Simulation summary

When ordered ScMg1.5Zn1.5 (R3m) is calculated with DFT (r2SCAN), the width of hyperbolic range is 0.00 eV and the mean interband ε2 from 800 to 2500 nm is 27.
When UZrSe4 (C2/m) is calculated with r2SCAN+rVV10, the states at Fermi level with spin-orbit coupling is 0.38 per eV per atom.
We ran DFT (r2SCAN) on Mg2Pd2Pt3 (C2/m) and found that its reflectance (450 nm) is 59 %, its reflectance (550 nm) is 62 %, its reflectance (633 nm) is 64 % and its reflectance (650 nm) is 64 %.
We ran DFT (r2SCAN) on SrCoNiSi2 (I-4m2) and found that its calculated band gap is 0.00 eV.
When BaSn2Te4 (I422) is calculated with r2SCAN+rVV10, the reflectance (450 nm) is 30 %, the reflectance (550 nm) is 37 %, the reflectance (633 nm) is 39 % and the reflectance (650 nm) is 39 %.
We ran r2SCAN+rVV10 on Na3Ba2SrBiSb2 (Amm2) and found that its electrons per atom (filled shells, Ba 5p) is 6.0, its band centre from the valence band top (filled shells, Ba 5p) is -13.51 eV, its electrons per atom (filled shells, Bi 6s) is 1.8, its band centre from the valence band top (filled shells, Bi 6s) is -9.68 eV, its electrons per atom (filled shells, Bi 6p) is 4.8 and its band centre from the valence band top (filled shells, Bi 6p) is -1.09 eV.
We ran DFT (r2SCAN) on CoGaAl2 (Cmcm) and found that its reflectance (450 nm) is 57 %, its reflectance (550 nm) is 53 %, its reflectance (633 nm) is 54 % and its reflectance (650 nm) is 54 %.
We ran DFT (r2SCAN) on Zn3Ga6Sn (Cmc21) and found that its plasma frequency is 5.56 eV, its rms Fermi velocity is 8.37 ×10⁵ m/s, its resistivity times mean free path is 14.3 ×10⁻¹⁶ Ω m², its lowest plasma frequency is 4.48 eV, its highest plasma frequency is 6.56 eV and its resistivity times mean free path along best axis is 10.4 ×10⁻¹⁶ Ω m².
When MnFe4 (I4/m) is calculated with DFT (r2SCAN), the site moments (Mn) is 3.51 μB and the site moments (Fe) is 2.83 μB.
When Sc2Rh4ZnAl (P4/mmm) is calculated with DFT (r2SCAN), the interband ε2 (3 eV) is 12 and the interband ε2 (5 eV) is 14.
When CaNiRhAs2 (I-4m2) is calculated with DFT (r2SCAN), the states at the Fermi level is 0.75 per eV per atom.
We ran DFT (r2SCAN) on LaPrCu2O2S2 (P4mm) and found that its electron effective mass is 0.62 electron masses.
We ran DFT (r2SCAN) on ScZr4 (Imma) and found that its states at the Fermi level is 0.86 per eV per atom.
We ran DFT (r2SCAN) on ZrCo4Rh (F-43m) and found that its formation energy is -0.25 eV per atom.
We ran DFT (r2SCAN) on Fe6CoIr (P4/mmm) and found that its site moments (Co) is 1.99 μB and its site moments (Ir) is 0.79 μB.
We ran DFT (r2SCAN) on Ba2PdGa4Ge3 (P-4m2) and found that its interband ε2 (3 eV) is 15 and its interband ε2 (5 eV) is 7.3.
We ran DFT (r2SCAN) on SrAcNpN4 (I4mm) and found that its hole mass (in the ab plane) is 1.4 m_e and its hole mass (along c) is 3.0 m_e.
We ran DFT (r2SCAN) on PaPuV2O8 (P1) and found that its calculated band gap with spin-orbit coupling is 0.00 eV.
We ran r2SCAN+rVV10 on PaSn2Br8 (C2/m) and found that its sizes of spin moments (with spin-orbit coupling, Pa) is 0.89 μB and its net spin moment (with spin-orbit coupling) is 0.94 μB per formula unit.
We ran r2SCAN+SOC on lead monosulfide (PbS) (P63/mmc) and found that its valence spin splitting is 0.00 meV, its valence spin splitting coefficient α is 0.00 eV Å, its conduction spin splitting is 0.00 meV and its conduction spin splitting coefficient α is 0.00 eV Å.
We ran DFT (r2SCAN) on SrFe2C2 (I4/mmm) and found that its mean Bader charge (Sr) is 1.37 e, its mean Bader charge (Fe) is 0.64 e and its mean Bader charge (C) is -1.32 e.
When YAgIn6 (Cmmm) is calculated with DFT (r2SCAN), the interband ε2 (3 eV) is 9.8 and the interband ε2 (5 eV) is 3.3.
When La4AgC (C2/c) is calculated with DFT (r2SCAN), the formation energy is -0.12 eV per atom.
We ran r2SCAN+U on Cs5CdNi4F15 (P63/mmc) and found that its formation energy is -2.65 eV per atom.